First-principles data

RPBE//rev-vdW-DF2 run on the reaction RhCl(CO)2* + O* → RhCl(CO)* + CO2* on Rh(111) precovered with 9.9 O per nm², 1.01 nm² cell (remark: the layer rearranges into a higher form than its reference, and a lower one may exist; the search may have missed a lower arrangement of the layer; the barrier may be too low, as DFT didn't follow the whole path; DFT didn't follow the whole path) finished: barrier height from the separately adsorbed reactants = 1.41 eV
rev-vdW-DF2 run on pristine (110) facet of Ta, ordered monolayer of the thiol C11H24OS (R-SH → RS* + ½ H2, R = 11-hydroxyundecyl) (remark: not checked against measurements; a small difference, which magnifies errors) finished: grafting energy per additional molecule between grafting densities of 3.72 and 4.35 nm⁻² (negative = favourable) = -3.1 eV, grafting energy per additional molecule between grafting densities of 4.35 and 5.21 nm⁻² (negative = favourable) = -3.3 eV
optB88-vdW//rev-vdW-DF2 run on the reaction SiHOC(CF3)(CHC(CF3)(O))* → hfac* + SiH* on Ir(100), hfac: hexafluoroacetylacetonate (remark: the same calculation in rev-vdW-DF2 missed its lab check) finished: forward barrier E_a,fwd, referenced to the adsorbed reactant = 0.45 eV
LAK on r2SCAN geometries run on low-density amorphous InGaZnO4 (5.24 g/cm³), Ga atom (bonded to 5 O; 3.09 Å from the defect) at an O vacancy with one H 4.2 Å away (charge -1; as H on metal; the missing O was bonded to 2 In and 1 Zn; the metals nearest to the vacant site are In at 1.6 Å, In at 1.8 Å, Zn at 2.2 Å, Zn at 2.6 Å and In at 3.4 Å) (remark: such values missed their lab check; a learned potential made the glass; metals trap two of the electrons, and in HSE06 such forms are almost never as stable as charge +1) finished: gallium-71 quadrupolar coupling C_Q = 12.5 MHz
r2SCAN meta-GGA run on amorphous InGaZnO_x (In/Ga/Zn molar ratio 3/1/2), In atom (bonded to 4 O; to 5 O without the defect; 3.29 Å from the defect) at an O vacancy with one H 2.1 Å away (charge -1; as H on metal; the missing O was bonded to 3 In; the metals nearest to the vacant site are In at 1.8 Å, In at 2.1 Å, In at 2.5 Å, In at 3.7 Å and In at 3.7 Å) (remark: such values missed their lab check, which had only other elements; a learned potential made the glass; the structure isn't a minimum in HSE06; it may ionize in a larger cell; metals trap two of the electrons, and in HSE06 such forms are almost never as stable as charge +1) finished: ¹¹⁵In NQCC (C_Q) = 285 MHz, quadrupolar asymmetry parameter η_Q = 0.68
HSE06 on r2SCAN geometries run on amorphous InGaZnO_x (In/Ga/Zn molar ratio 3/1/1), O atom (bonded to 3 In; 2.96 Å from the defect) at interstitial H (charge -1; as H on metal; nearest metals In at 1.8 Å, In at 2.0 Å, Ga at 3.2 Å, Zn at 3.3 Å and Ga at 3.5 Å) (remark: such values missed their lab check; a learned potential made the glass; usually not the lowest form at this charge) finished: ¹⁷O quadrupolar coupling constant C_Q = 6.25 MHz
r2SCAN+rVV10 on r2SCAN geometries run on an extra Au atom in amorphous La2O3, charge -1, Fermi level at mid-gap, mean over cells' lowest sites (remark: not checked against measurements; a learned potential made the glass; the glass settled further in some cells) finished: incorporation energy with respect to bulk Au = 1.13 eV, solution energy relative to a free Au atom = -2.69 eV
PBEsol ΔSCF on r2SCAN+rVV10 geometries run on bare Cu(100), surface Cu atom (bonded to 8 Cu, and to Cl and Si of the adsorbate; 0.1 Å above the adsorbate-free surface's top heavy atom; one of 2 alike) beside reacted SiHCl3 (split into Cl2HSi (on Cu) and Cl (on Cu)), coverage 0.99 per nm² (remark: its lab check passed, but had no case like this; other products may be lower) finished: E_B(Cu 2p3/2) (E_F = 0, calibrated to one experimental line) = 932.65 eV, Cu 2p3/2 relative binding energy (substrate line set to zero) = -0.16 eV
r2SCAN+rVV10//rev-vdW-DF2 run on WBr5(ads) on Si-terminated t-WSi2(112) (I precoverage = 5.6 nm⁻²), cell cross-section 1.24 nm^2 (remark: the same calculation in rev-vdW-DF2 missed its lab check on clean surfaces; the surface itself rearranges; the layer has a lower arrangement that the search missed; may include a further rebuilding of the surface; it binds differently on the clean surface) finished: ΔE_ads relative to the clean surface (positive = weaker adsorption) = 3.12 eV
PBEsol on rescaled r2SCAN geometries run on W2C (P-31m), interstitial F, most stable site, F next to 8 C and 6 W, F taken from HF with release of H2 (remark: not checked against measurements) finished: solution energy without ZPE correction = 3.22 eV, solution energy E_sol with r²SCAN ZPE = 3.14 eV
rev-vdW-DF2 run on the reaction CH3CH2I* → CH3CHI* + H* on Mo(110) precovered with 10.7 O per nm², 1.12 nm² cell (remark: this method missed its lab check on clean surfaces' barriers; the layer has a lower arrangement that the search missed; the layer rearranges into a higher form than its reference, and a lower one may exist; further bonds break past the saddle) finished: forward barrier E_a,fwd, referenced to the adsorbed reactant = 1.17 eV
HSE06 hybrid DFT run on AlGa3P4 (P-43m, No. 215), Ru interstitial defect (Ru_i), chemically ordered alloy (remark: a lower state may be missing; less sure for a partly filled d or f shell; this method missed its lab check) finished: (2+/+) level relative to the valence band maximum = 0.58 eV, (2+/+) level's depth below the conduction band minimum = 1.71 eV, (+/0) level relative to the valence band maximum = 1.07 eV, (+/0) level's depth below the conduction band minimum = 1.21 eV
r2SCAN meta-GGA run on bixbyite O3Y2, vanadium at the Y position, net charge +2, at the Y lattice position having 6 O atoms 2.25 to 2.33 Å away (remark: such values missed their lab check, which had only other elements) finished: initial-state Y 3d core-level shift (CLS) in binding energy vs. pristine bulk, mean over 2 atoms 3.6 Å from the defect centre = 0.45 eV, initial-state Y 3d core-level binding energy shift relative to the pristine crystal, averaged over 2 atoms at 3.7 Å from the defect center (lower value of 2 inequivalent site types at that distance) = 0.53 eV, Y 3d BE(defective) − BE(pristine), initial state only, 2-atom mean for the higher-valued of 2 kinds of site at 3.7 Å from the defect centre = 0.64 eV, initial-state Y 3d core-level shift (CLS) in binding energy vs. pristine bulk, mean over 4 atoms 3.9 Å from the defect centre = 0.65 eV, initial-state Y 3d core-level shift (CLS) in binding energy vs. pristine bulk, mean over 2 atoms 4.0 Å from the defect centre = 0.76 eV
r2SCAN on HSE06 geometries run on hexagonal La2O3 (P-3m1), Bi on La's site, charge +1, spin 1/2, about C3v symmetry, nucleus: La with 7 O at 2.35 to 2.71 Å, 2.48 Å from the atom with the most spin, mean of 6 alike (remark: this charge is never the stable one; the isotropic part lacks core polarization) finished: isotropic hyperfine constant a_iso of ¹³⁹La = -1.18 MHz, anisotropic HF constant b of ¹³⁹La (defined by A∥ = a + 2b) = 1.32 MHz
rev-vdW-DF2//r2SCAN+rVV10 run on clean Si(001)-(2×1) with a top layer of P, neutral S atom on Si's site, periodic surface cell, 2.36 nm² (remark: r2SCAN+rVV10 missed its lab check; includes a rearrangement of the surface; may include the trapping of the dopant's carrier) finished: E_seg, 9th → 2nd layer (negative if favorable) = -0.46 eV, ΔE(9→3) between dimer rows, negative when favorable = -0.03 eV
HISS run on interstitial O near the interface of Al2O3 on As-terminated In0.5Ga0.5As(001), 0.0 Å into the amorphous Al2O3 from interface 1, the upper As-terminated (001) face of In0.5Ga0.5As against Al2O3, bonded to 2 Al + 1 Ga at charge 0, bonded to 2 Al at charge -2, Fermi level at the VBM of In0.5Ga0.5As, against O2 molecules (remark: one site in one model; the defect moves or rebonds away from this site; not checked against measurements) finished: E_form(q = 0) = -4.18 eV, E_form(q = -2) = -1.98 eV